First-principles data

We ran ωB97X-D3(BJ) on gaseous Rh(Me-amd)(C2H4)⁻ (doublet, anion of: (N,N'-dimethylacetamidinato)(ethylene)rhodium) and found that its net Hirshfeld charge on the Rh atom is 0.14 e, its Hirshfeld charge on the N,N'-dimethylacetamidinato ligand is -0.57 e, its net charge on the bound ethylene molecule from Hirshfeld population analysis is -0.57 e, its Hirshfeld ρs(Rh) is 1.00, its Hirshfeld spin population on the N,N'-dimethylacetamidinato ligand is 0.04 and its Hirshfeld spin population on the ethylene ligand is -0.03. When the etch step (*Ge)2GeCl2 + Cl2(g) → (*Ge)GeCl3 + *GeCl (Cl2 breaking the Ge-Ge back bond; once the site has reacted with 1 Cl2) on Ge(100)-(2×1) surface with every surface dimer terminated by one Cl per atom (surface area of 1.28 nm² per cell) is calculated with r²SCAN+rVV10 (remark: this method missed its lab check on barriers; a lower path may exist; includes the strain of a crowded layer), the activation energy Ea, referenced to the adsorbed state is 0.41 eV, the ETS − E_separated reactants is 0.19 eV, the reverse activation energy is 2.44 eV and the maximum energy climb along the reaction path, from any state to a later one is 0.41 eV. We ran r²SCAN + a Boltzmann size-effect model on nickeline (nickel monoarsenide) (space group No. 194) ((10-10) single crystal, transport along [-12-10], fully diffuse surface scattering (p = 0)) (remark: not checked against measurements; its bulk resistivity comes from a calculation that missed its lab check; the lattice has imaginary phonons at 295 K in one or more functionals) and found that its thin-film resistivity at 295 K and 5 nm thickness is 22.3 uOhm cm, its thin-film resistivity at 295 K and 10 nm thickness is 18.8 uOhm cm and its thin-film resistivity at 295 K and 20 nm thickness is 17.0 uOhm cm. We ran CCSD(T)//PBE0-D3(BJ) on the gas-phase reaction AlH3 + HF → AlH2F + H2 (remark: not checked against measurements; the reactants first form a complex; the barrier from the reactants' complex may be much higher) and found that its apparent enthalpy barrier of the single step at 298 K, relative to infinitely separated reactants is -30.3 kJ/mol. We ran r2SCAN on the disordered A1 (fcc) phase of Cu0.75Au0.25 and found that its a-axis lattice parameter is 3.744 angstrom, its mean nearest-neighbour Au-Au distance is 2.793 angstrom, its average Au-Cu nearest-neighbor distance is 2.675 angstrom and its mean nearest-neighbour Cu-Cu distance is 2.617 angstrom. When interstitial O at the coincidence interface of C54 TiSi2(001) with two sheets of graphene (one solute atom per 0.59 nm², matched at 1:4 surface cells, rotated by 0.1°, graphene strained by -2.8% and -3.4%, with a the shortest axis and c the longest) is calculated with r²SCAN+rVV10 (remark: not checked against measurements; an idealized interface, with no sites tried inside the graphene), the energy of the solute at its most stable segregation site minus that at an interstitial site in bulk TiSi2 is -2.79 eV. When the H-N pair (interstitial H and interstitial N) in cubic tantalum metal (Ta) (space group No. 229) (supercell of 108 sites, pair distance 3.74 Å, 1 shared host neighbour, H with 4 and N with 6 neighbouring Ta) is calculated with PBEsol on rescaled r²SCAN geometries (remark: not checked against measurements), the Eb (positive if bound) is 0.032 eV. When an inhibitor layer of isopropanol (bound by iPrOH → C3H7O* + ½ H2) on clean Ru(0001) (A = 1.57 nm² per cell) is calculated with r²SCAN+rVV10 (remark: this method missed its lab check on layers' densities and losses), the reaction energy per molecule for raising the grafting density from 3.8 to 4.4 nm⁻² is -0.29 eV. When CH3C/Ir(111) (in-plane cell area 1.03 nm²) is calculated with RPBE//rev-vdW-DF2, the E_f per adsorbate at 7.8 nm⁻² (average, referenced to CH4(g) and H2(g)) is 1.76 eV and the E_f per adsorbate at 9.7 nm⁻² (average, referenced to CH4(g) and H2(g)) is 2.21 eV. We ran r²SCAN+rVV10 on a cluster of 2 Mo atoms on the 2×1-reconstructed Si(100) surface with one F adsorbed on each dimer atom (lowest-energy structure found, surface reactions included) (remark: this method missed its lab check; an atom lies within the surface; it reacts with the surface, and a lower structure may well be missing) and found that its excess energy per atom relative to the bulk metal is 2.40 eV and its average binding energy per atom of the supported cluster, free-atom reference (positive = bound) is 3.59 eV. When the reaction Cu(dmap)2* → Cu(CH3N(CH3)CH2CH(CH2)O)(dmap)* + H* on Al-terminated θ-CuAl2(001) precovered with 21.9 Cu per nm² (1.83 nm² cell, dmap: 1-dimethylamino-2-propoxide) is calculated with rev-vdW-DF2 (remark: this method missed its lab check on clean surfaces' barriers; the layer has a lower arrangement that the search missed; the barrier may be far too high, as the path may not begin at the reactant's lowest pose; the surface itself rearranges; the layer rearranges into a lower form than its reference; the layer is metastable), the transition-state energy relative to the gas-phase reactant is -2.26 eV. When the ligand transfer F* + SiCl4 → Cl* + SiFCl3, which hands Cl to a top Ga atom (originally bonded to 3 F and 2 O) on fluorinated β-Ga2O3(010) with 11.6 F/nm² (surface area of 1.37 nm² per cell) is calculated with ωB97M-V//r²SCAN+rVV10 (remark: r2SCAN+rVV10 missed its lab check on barriers; includes a rearrangement after desorption; the surface is metastable, as it has a lower form), the overall energy barrier, desorption included (largest energy rise from any state to any later state) is 0.39 eV. When an ordered monolayer of the carboxylic acid C12H24O2 (R-COOH → RCOO* + H*, R = undecyl, H* on a surface anion) on pristine (0001) face of the α polymorph of Al2O3 (1-molecule cell, 2.56 molecules/nm²) is calculated with rev-vdW-DF2, the number of tail bonds in the gauche conformation is 0 per cell, the average number of bonds to the surface is 1 per molecule and the O_ads–Al_surf bond distance is 1.80 angstrom. We ran optB88-vdW//rev-vdW-DF2 on CH3CHNCH3(ads) → CH3CNCH3(ads) + H(ads) on Al3Sc(111) with mixed Al/Sc termination (remark: not checked against measurements) and found that its surface reaction energy ΔE, each adsorbate in its own cell is -0.05 eV. When the reaction O-H* + Si2H6 → O-SiH2(SiH3)* + H2 (first ligand exchange) on α-cristobalite SiO2(101) with a single-silanol surface concentration of 4.9 × 10¹⁴ cm⁻² (in-plane supercell area of 1.63 nm²) is calculated with HSE06-D3(BJ)//r²SCAN+rVV10 with a CCSD(T) cluster correction (remark: r2SCAN+rVV10 missed its lab check on barriers), the forward barrier from the adsorbed state is 1.85 eV, the barrier height measured from the separated reactants is 1.44 eV, the back-reaction barrier from the surface-bound products is 2.55 eV and the overall activation energy (maximum energy increase from any state to any later state, including desorption) is 1.85 eV. We ran ωB97M-V/SMD//B3LYP-D4 with no outer waters and a literature proton hydration energy on the aqueous half-reaction [Ru(OH)(H2O)5]²⁺ + e⁻ ⇌ [Ru(OH)(H2O)5]⁺ (remark: this method missed its lab check; the method's mean absolute error on like measurements is 0.49 V) and found that its standard electrode potential relative to the standard hydrogen electrode (SHE) is 0.20 V.